## Sc<sub>6</sub>Si (P-1, #2)
DFT-r2SCAN results
volumetric mass density: 3.08 g/cc
signed distance to the hull of all other phases (positive above): 55 meV per atom
cohesive energy: 4.37 eV atom⁻¹
density of states at the Fermi level: 0.76 per eV per atom

## Sc2Se3 (R-3c)
DFT-r2SCAN results
volumetric mass density: 4.47 g/cc
signed distance to the hull of all other phases (positive above): 46 meV per atom
cohesive energy: 5.05 eV atom⁻¹
experimental value: Sc2Se3 (Fddd): cohesive energy 4.91 eV per atom (heats of formation); Sc2Se3 (Sc2S3 type, orthorhombic, Fddd): density 4.55 g/cm³ (298 K)

## CoMo (P2<sub>1</sub>/m, #11)
DFT-r2SCAN results
volumetric mass density: 9.57 g/cc
signed distance to the hull of all other phases (positive above): 137 meV per atom
cohesive energy: 5.04 eV atom⁻¹
density of states at the Fermi level: 0.69 per eV per atom

## AlCoO<sub>3</sub> (R32, #155)
r²SCAN+U results
volumetric mass density: 5.23 g/cc
signed distance to the hull of all other phases (positive above): 37 meV per atom

## NbNi3P3 (Pnma)
r²SCAN+rVV10 results
volumetric mass density: 6.63 g/cc
signed distance to the hull of all other phases (positive above): 95 meV per atom
cohesive energy: 5.20 eV atom⁻¹
density of states at the Fermi level: 0.34 per eV per atom

## Ge<sub>2</sub>Se<sub>5</sub> (P2<sub>1</sub>/c, #14)
r²SCAN+rVV10 results
volumetric mass density: 4.40 g/cc
signed distance to the hull of all other phases (positive above): 37 meV per atom
cohesive energy: 3.31 eV atom⁻¹

## Mn<sub>2</sub>VLa (P4/nmm, #129)
DFT-r2SCAN results
volumetric mass density: 6.28 g/cc
signed distance to the hull of all other phases (positive above): 68 meV per atom
cohesive energy: 3.82 eV atom⁻¹
density of states at the Fermi level: 0.58 per eV per atom

## ScMnYS<sub>4</sub> (Imma, #74)
DFT-r2SCAN results
volumetric mass density: 3.30 g/cc
signed distance to the hull of all other phases (positive above): 20 meV per atom
cohesive energy: 5.26 eV atom⁻¹

## TaGa<sub>2</sub>Te<sub>5</sub> (P2<sub>1</sub>/c, #14)
r²SCAN+rVV10 results
volumetric mass density: 6.43 g/cc
signed distance to the hull of all other phases (positive above): 33 meV per atom
cohesive energy: 3.73 eV atom⁻¹
density of states at the Fermi level: 0.04 per eV per atom

## VSi (P2<sub>1</sub>/m, #11)
DFT-r2SCAN results
volumetric mass density: 4.88 g/cc
cohesive energy: 4.93 eV atom⁻¹
density of states at the Fermi level: 0.533 per eV per atom

## Sc<sub>2</sub>SiTe<sub>5</sub> (C2/m, #12)
r²SCAN+rVV10 results
volumetric mass density: 5.02 g/cc
signed distance to the hull of all other phases (positive above): 29 meV per atom
cohesive energy: 4.14 eV atom⁻¹

## NiBaC (P-3m1, #164)
DFT-r2SCAN results
volumetric mass density: 5.58 g/cc
signed distance to the hull of all other phases (positive above): 32 meV per atom
cohesive energy: 4.86 eV atom⁻¹
density of states at the Fermi level: 0.56 per eV per atom